Q: What does r2SCAN ΔSCF on r2SCAN+rVV10 geometries give for a Ti atom (bonded to 4 Br, and to O of the surface) of intact adsorbed TiBr4 on Si(100)-(2×1), with one OH and one H on each dimer, and every OH on the same side of the row (coverage 0.85 per nm²) (remark: not checked against measurements; the surface is metastable, as it has a lower form; less sure for a transition metal in a compound)?
A: The initial-state contribution to the Ti 2p3/2 core-level shift relative to Ti bonded to 4 Br in gas-phase TiBr₄ is -0.37 eV.